DFT results

r2SCAN on r2SCAN+rVV10 geometries gives an O atom (in C12H10Co2O6; bonded to C; 2.8 Å above the adsorbate-free surface's top heavy atom) of reacted dicobalt hexacarbonyl tert-butylacetylene (rearranged) on clean AlN(10-10) surface (coverage 0.59 × 10¹⁴ cm⁻²) (remark: other products may be lower; less sure, as electrons probably drifted into a level that the hole pulls down) a Bader charge of O (with the core hole, counting its charge) of -0.71 e and an adsorbate's gain of Bader electrons with the core hole (which overstates the charge transfer) of 0.32.

r2SCAN on r2SCAN+rVV10 geometries predicts that a surface O atom (bonded to Zn, and to Si of the adsorbate; accepting an H bond from O; 0.6 Å above the adsorbate-free surface's top heavy atom) beside reacted trisilylamine (split into H8NSi3 (on O and Zn) and H (on Zn)) on hydroxylated wurtzite ZnO(0001), with 5.6 bridging OH per nm² (coverage 0.92 per nm²) (remark: the slab has an unscreened polarization field; other products may be lower) has a Bader charge of O (ground state) of -1.51 e and a Bader charge of O (with the core hole, counting its charge) of -0.88 e.

DFT (r2SCAN) predicts that the S<sub>O</sub>–Si<sub>Hf</sub> complex in monoclinic HfO<sub>2</sub> (#14) (q = 0, 4-fold coordinated O site, host O–Hf bond lengths 2.14–2.25 Å) has a Bader charge of O (one atom 2.0 Å from the defect's centre) of -1.44 e, a Bader charge of O (mean over 2 atoms 2.2 Å from the defect's centre) of -1.48 e, a Bader charge of O (one atom 2.5 Å from the defect's centre) of -1.29 e, a Bader charge of O (one atom 2.7 Å from the defect's centre, the lower in value of 2 sorts there) of -1.45 e, a Bader charge of O (one atom 2.7 Å from the defect's centre, the higher in value of 2 sorts there) of -1.28 e and a Bader charge of Hf (one atom 3.1 Å from the defect's centre) of 2.59 e.

DFT (r2SCAN) gives the Cl<sub>O</sub>–Ta<sub>Zr</sub> complex in monoclinic O<sub>2</sub>Zr (charge -2, on the O site with 3 Zr at 2.05 to 2.16 Å, atom: O with 3 Zr at 2.04 to 2.34 Å and 1 Ta at 2.18 Å, 2.2 Å from the defect) a Bader charge of O (ground state) of -1.33 e and a change in the Bader charge of O (from the perfect crystal) of 0.03 e.

DFT (r2SCAN) predicts that the In<sub>Ga</sub>–Zr<sub>Ga</sub> complex in monoclinic Ga<sub>2</sub>O<sub>3</sub> (charge +1, on the Ga site with 6 O at 1.94 to 2.07 Å, atom: O with 2 Ga at 1.88 to 2.12 Å, 1 Zr at 2.13 Å and 1 In at 2.23 Å, 2.1 Å from the defect) has a Bader charge of O (ground state) of -1.34 e and a change in the Bader charge of O (from the perfect crystal) of -0.03 e.

DFT (r2SCAN) predicts that the Si<sub>Al</sub>–Y<sub>Al</sub> complex in alpha-Al<sub>2</sub>O<sub>3</sub> (#167) (net charge -1 e) has a Bader charge of O (mean over 3 atoms 2.0 Å from the defect's centre) of -1.58 e, a Bader charge of O (mean over 3 atoms 2.6 Å from the defect's centre) of -1.69 e, a Bader charge of Al (mean over 2 atoms 2.9 Å from the defect's centre) of 2.51 e, a Bader charge of Al (mean over 3 atoms 3.1 Å from the defect's centre) of 2.50 e and a Bader charge of O (mean over 3 atoms 3.1 Å from the defect's centre) of -1.63 e.